{"compound": "AgCuZn2", "space_group": "I-4m2", "method": "BEEF-vdW", "ρ × λ parallel to the c axis [10⁻¹⁶ Ω m²]": 12.32}